Computed values

Compound & Theory & Remark & Electron barrier [eV] & Hole barrier [eV] \\
\hline
Nb (110) on an Y$_{2}$GeO$_{5}$ (20$\bar{1}$) substrate & r2SCAN+rVV10 with HSE06 band edges & this method failed a lab check: a barrier's change between two metals on one substrate & 1.58 & 4.28 \\